Simulation summary

Formula	Symmetry	Case	Theory	Result
CsCuMgS2	No. 67	-	DFT (r2SCAN)	net magnetic moment μ 0.00 μB/atom
Nb2CH	P3m1	-	DFT (r2SCAN)	ρ_calc 7.41 g/cc; E_hull (compound itself excluded from the hull) -32 meV/atom; total DOS at the Fermi energy 0.28 per eV per atom
O8TiZr3	No. 121	-	DFT (r2SCAN)	ρ_calc 5.61 g/cc; E_hull (compound itself excluded from the hull) 22 meV/atom; crystal binding energy relative to isolated atoms 7.32 eV/atom
Ti2CuGe4	Cmcm	(061) surface	DFT (r2SCAN)	work function Φ 4.60 eV
SrAg2GeTe4	I222	(001) surface	DFT (r2SCAN)	γ_surf 0.28 J/m2
Ta3Al	Cmcm	element: Al	DFT (r2SCAN)	mean Al 2p3/2 core-level shift due to screening 0.37 eV
2H-germanium carbide	-	-	r2SCAN+rVV10	net magnetic moment μ 0.00 μB/atom
Ge2O6Zr	No. 162	-	strained cells' levels (r2SCAN, without spin-orbit coupling)	hole deformation potential 2.1 eV
tetragonal double perovskite GaO6SbSr2	-	(001) face	r2SCAN+rVV10	γ_surf 1.53 J/m2
LaSbO4	Pbcn	-	hybrid DFT (HSE06)	E_f -2.43 eV/atom
Ba3In2O5Te	No. 51	nonmagnetic calculation	DFT (r2SCAN)	E_f -2.30 eV/atom
TiW7	P4/mmm	(201) surface	DFT (r2SCAN)	γ_surf 3.70 J/m2